GGA-PBE gives monoclinic SiC (No. 8) an average distance from the C site to its 4 nearest neighbors of 1.840 Å.